Simulation summary

r2SCAN on HSE06 geometries run on wurtzite AlN in P63mc, B on Al's site next to Hf on Al's site, charge 0, spin 1/2, about C1 symmetry, nucleus: Al with 4 N at 1.87 to 1.89 Å, 3.06 Å from the atom with the most spin (remark: the isotropic part lacks core polarization) finished: a_iso(²⁷Al) = 36.7 MHz, b(²⁷Al) = (A∥ − A_iso)/2 = -0.38 MHz